Calculations on the reaction C2H2N3* + H2 → triazole + H* at a full inhibitor layer of 1,2,4-triazole (bound by triazole + OH* → C2H2N3* + H2O; 2.7 per nm²) on amorphous Al₂O₃ with 7.2×10¹⁴ OH/cm² (1.11 nm² surface unit cell, gas-phase pressure of 10 Pa) with transition-state theory on optB88-vdW//r2SCAN+rVV10 (remark: r2SCAN+rVV10 missed its lab check on layers' densities and losses; one patch of a glass that a learned potential made; the slab has a lower form) yield a log10 of the net rate per site in s⁻¹ at 150 °C, for this reaction in the absence of competing ones of -28.9, a log10 of the net rate per site in s⁻¹ at 250 °C, for this reaction in the absence of competing ones of -22.8, a log10 of the net rate per site in s⁻¹ at 350 °C, for this reaction in the absence of competing ones of -18.7 and a log10 of the net rate per site in s⁻¹ at 450 °C, for this reaction in the absence of competing ones of -15.8. Calculations on the reaction O-H* + RuO4 → O-RuO3(OH)* at a full inhibitor layer of methanesulfonic acid (bound by MeSO3H + OH* → CH3SO3* + H2O; 3.4 per nm²) on amorphous SiO₂ with 4.1×10¹⁴ OH/cm² (1.45 nm² surface unit cell, gas-phase pressure of 10 Pa) with transition-state theory on HSE06-D3(BJ)//r2SCAN+rVV10 (remark: not checked against measurements; one patch of a glass that a learned potential made; the product can fall back, so it assumes a further step that takes 1 s; the slab has a lower form; with estimated vibrations) yield a log10 of the net rate per site in s⁻¹ at 150 °C, for this reaction in the absence of competing ones of -32.3, a log10 of the net rate per site in s⁻¹ at 250 °C, for this reaction in the absence of competing ones of -28.4 and a log10 of the net rate per site in s⁻¹ at 350 °C, for this reaction in the absence of competing ones of -25.8. With transition-state theory on optB88-vdW//r2SCAN+rVV10, we obtain for the reaction Mo(CO)6 → Mo(CO)5* + CO* on clean (111) facet of Cu (0.88 nm² surface unit cell, gas-phase pressure of 10 Pa) (remark: r2SCAN+rVV10 missed its lab check on sticking probabilities; no saddle was found; the product can fall back, so it assumes a further step that takes 1 s) a log10 of the net rate per site in s⁻¹ at 150 °C, for this reaction in the absence of competing ones of 0.2, a log10 of the net rate per site in s⁻¹ at 250 °C, for this reaction in the absence of competing ones of -2.4, a log10 of the net rate per site in s⁻¹ at 350 °C, for this reaction in the absence of competing ones of -4.1 and a log10 of the net rate per site in s⁻¹ at 450 °C, for this reaction in the absence of competing ones of -5.3. Calculations on the reaction MoCl5 → MoCl4* + Cl* at a full inhibitor layer of acetic acid (bound by AcOH → C2H3O2* + ½ H2; 5.6 per nm²) on bare TiN(100) slab (1.78 nm² surface unit cell, gas-phase pressure of 10 Pa) with transition-state theory on rev-vdW-DF2//r2SCAN+rVV10 (remark: not checked against measurements; a product has no bond to the surface, and might desorb; each molecule is taken to wait as the bound ion; from a constrained structure, not a true saddle; its electronic state is in doubt; the adsorbed precursor is ionized, so this holds only at about one per cell; the product can fall back, so it assumes a further step that takes 1 s; with estimated vibrations) yield a log10 of the net rate per site in s⁻¹ at 250 °C, for this reaction in the absence of competing ones of -21.1, a log10 of the net rate per site in s⁻¹ at 400 °C, for this reaction in the absence of competing ones of -19.5 and a log10 of the net rate per site in s⁻¹ at 550 °C, for this reaction in the absence of competing ones of -18.6. With transition-state theory on optB88-vdW//r2SCAN+rVV10, we obtain for the reaction O-[C3H9Si]* + HfCpCl3 → O-Hf(C5H5)Cl2* + [C3H9Si]Cl (HfCpCl3 = trichloro(cyclopentadienyl)hafnium) at a full inhibitor layer of (dimethylamino)trimethylsilane (bound by SiMe3(NMe2) + H* → SiC3H9* + C2H7N; 2.5 per nm²), less one molecule per cell, on amorphous HfO₂ with 6.7×10¹⁴ OH/cm² (1.19 nm² surface unit cell, gas-phase pressure of 10 Pa) (remark: not checked against measurements; one patch of a glass that a learned potential made; with estimated vibrations) a log10 of the net rate per site in s⁻¹ at 150 °C, for this reaction in the absence of competing ones of -13.1, a log10 of the net rate per site in s⁻¹ at 250 °C, for this reaction in the absence of competing ones of -10.8 and a log10 of the net rate per site in s⁻¹ at 350 °C, for this reaction in the absence of competing ones of -9.5. Calculations on the reaction N-H* + Ru(tmm)(CO)3 → N-Ru(CO)3(tmm·H)* (Ru(tmm)(CO)3 = tricarbonyl(trimethylenemethane)ruthenium) at a full inhibitor layer of 2,2,6,6-tetramethyl-3,5-heptanedione (enol) (bound by Hthd + NH2* → C11H19O2* + NH3; 1.7 per nm²), less one molecule per cell, on amorphous Si₃N₄ with 4.3 NH₂ and 4.3 NH per 100 Å² of surface (1.16 nm² surface unit cell, gas-phase pressure of 10 Pa) with transition-state theory on r2SCAN+rVV10 (remark: not checked against measurements; from a constrained structure, not a true saddle; its edge-sharing tetrahedra may be unusually reactive; one patch of a glass that a learned potential made; the product can fall back, so it assumes a further step that takes 1 s; the reference layer relaxed to a lower form; the slab has a lower form; the true top may be higher; with estimated vibrations) yield a log10 of the net rate per site in s⁻¹ at 150 °C, for this reaction in the absence of competing ones of -12.2, a log10 of the net rate per site in s⁻¹ at 250 °C, for this reaction in the absence of competing ones of -12.4 and a log10 of the net rate per site in s⁻¹ at 350 °C, for this reaction in the absence of competing ones of -12.6. Calculations on the reaction Ru(tmm)(CO)3 → C7H5O3Ru* + H* (by C-H scission; Ru(tmm)(CO)3 = tricarbonyl(trimethylenemethane)ruthenium) at a full inhibitor layer of CF3COOH (bound by CF3COOH → C2O2F3* + ½ H2; 6.3 per nm²) on clean (0001) facet of Ru (1.57 nm² surface unit cell, gas-phase pressure of 10 Pa) with transition-state theory on optB88-vdW//r2SCAN+rVV10 (remark: not checked against measurements; a surface atom is drawn up, over an unknown barrier; from a constrained structure, not a true saddle; the final products' energy is unknown; the inhibitors move aside, over an unknown barrier; with estimated vibrations) yield a log10 of the net rate per site in s⁻¹ at 150 °C, for this reaction in the absence of competing ones of -77.6, a log10 of the net rate per site in s⁻¹ at 250 °C, for this reaction in the absence of competing ones of -63.0 and a log10 of the net rate per site in s⁻¹ at 350 °C, for this reaction in the absence of competing ones of -53.1. Calculations on the reaction HfCp(OMe)3 → Hf(C5H5)(OMe)2* + OMe* (HfCp(OMe)3 = (cyclopentadienyl)trimethoxohafnium) at a full inhibitor layer of (dimethylamino)trimethylsilane (bound by SiMe3(NMe2) → SiC5H14N* + ½ H2; 2.0 per nm²) on clean (110) facet of W (1.48 nm² surface unit cell, gas-phase pressure of 10 Pa) with transition-state theory on optB88-vdW//r2SCAN+rVV10 (remark: not checked against measurements; a product has no bond to the surface, and might desorb; from a constrained structure, not a true saddle; its electronic state is in doubt; the inhibitors move aside, over an unknown barrier; the product can fall back, so it assumes a further step that takes 1 s; with estimated vibrations) yield a log10 of the net rate per site in s⁻¹ at 150 °C, for this reaction in the absence of competing ones of -26.0, a log10 of the net rate per site in s⁻¹ at 250 °C, for this reaction in the absence of competing ones of -24.7 and a log10 of the net rate per site in s⁻¹ at 350 °C, for this reaction in the absence of competing ones of -23.7. With transition-state theory on r2SCAN+rVV10, we obtain for the reaction Ta(NMe2)5 → TaC8H23N4* + C2H6N* + H* (in which further bonds part too; Ta(NMe2)5 = pentakis(dimethylamido)tantalum) on clean (110) facet of Mo (1.12 nm² surface unit cell, gas-phase pressure of 10 Pa) (remark: this method missed its lab check on sticking probabilities; a lower path may exist; other bonds change too; the adsorbed molecule has a nearly broken bond) a log10 of the net rate per site in s⁻¹ at 150 °C, for this reaction in the absence of competing ones of 4.1, a log10 of the net rate per site in s⁻¹ at 250 °C, for this reaction in the absence of competing ones of 4.1, a log10 of the net rate per site in s⁻¹ at 350 °C, for this reaction in the absence of competing ones of 4.0 and a log10 of the net rate per site in s⁻¹ at 450 °C, for this reaction in the absence of competing ones of 4.0.